First-principles data

[r2SCAN meta-GGA] V3Al2N [P4132]: density of states at the Fermi level = 0.39 per eV per atom
[r2SCAN meta-GGA] Ti2VFe5B2 [P4/mbm]: density of states at the Fermi level = 0.40 per eV per atom